DFT results

r²SCAN+D4 run on AuIS₂ [Pnnm, No. 58] finished: average volume per atom = 28 Å³ per atom